Formula & Space group & Functional & Remark & Result \\
\hline
Na$_{2}$LiWO$_{3}$F$_{3}$ & No. 146 & GGA-PBEsol & doubtful & direction-averaged hole mass m$_{h}$ (harmonic mean) 5.920 m_e \\
In$_{2}$AlGaS$_{4}$ & No. 8 & r²SCAN & - & direction-averaged hole mass m$_{h}$ (harmonic mean) 0.569 m_e; highest zone-center phonon frequency of the computed cell 465.8 cm-1; ΔE$_{mix}$ vs. Ima2 InAlS$_{2}$ and Ima2 InGaS$_{2}$ 1.939 meV atom⁻¹ \\
Rb$_{2}$SeBr$_{4}$ & No. 139 & r²SCAN & - & direction-averaged hole mass m$_{h}$ (harmonic mean) 5.400 m_e \\
AgScS$_{2}$ & No. 115 & r2SCAN+SOC & - & direction-averaged hole mass m$_{h}$ (harmonic mean) 1.150 m_e \\
LiCuZnSnS$_{2}$Se$_{2}$ & No. 1 & HSE06 & - & direction-averaged hole mass m$_{h}$ (harmonic mean) 0.504 m_e; ΔE$_{mix}$ vs. C2 Cu$_{2}$ZnSnS$_{2}$Se$_{2}$ and C2 Li$_{2}$ZnSnS$_{2}$Se$_{2}$ 1.036 meV atom⁻¹ \\
Mg$_{2}$CdZnTe$_{4}$ & No. 111 & r2SCAN+D3(BJ)-ATM & - & direction-averaged hole mass m$_{h}$ (harmonic mean) 0.341 m_e \\
Na$_{4}$H$_{2}$O$_{2}$BrCl & No. 6 & OFR2 & doubtful & direction-averaged hole mass m$_{h}$ (harmonic mean) 1.371 m_e \\
KSbTe$_{2}$ & No. 160 & r²SCAN & - & direction-averaged hole mass m$_{h}$ (harmonic mean) 0.812 m_e \\
Sr4SSe3 & P4/mmm & SCAN & - & direction-averaged hole mass m$_{h}$ (harmonic mean) 0.492 m_e \\
CsBe$_{2}$Cl$_{5}$ & No. 5 & GGA-PBEsol & doubtful & direction-averaged hole mass m$_{h}$ (harmonic mean) 1.982 m_e \\
CaSnI$_{4}$ & No. 12 & rVV10 & - & direction-averaged hole mass m$_{h}$ (harmonic mean) 0.563 m_e; isotropic shear modulus μ (Hill approximation) 8.10 GPa; aggregate Young's modulus Y (VRH) 20.94 GPa; Poisson's ratio from the Hill-averaged bulk and shear moduli 0.293 \\
LiTa$_{3}$O$_{8}$ & No. 8 & GGA-PBEsol & doubtful & direction-averaged hole mass m$_{h}$ (harmonic mean) 3.778 m_e \\
Sn$_{3}$PtO$_{8}$ & No. 71 & MVS & - & direction-averaged hole mass m$_{h}$ (harmonic mean) 2.079 m_e \\
Cs4BeBi2 & R-3m & LAK & - & direction-averaged hole mass m$_{h}$ (harmonic mean) 1.225 m_e \\
TaAsO$_{5}$ & No. 85 & r2SCAN+D3(BJ)-ATM & doubtful & direction-averaged hole mass m$_{h}$ (harmonic mean) 3.028 m_e \\
Mg$_{3}$ZnSe$_{2}$Te$_{2}$ & No. 38 & r²SCAN & doubtful & direction-averaged hole mass m$_{h}$ (harmonic mean) 0.434 m_e \\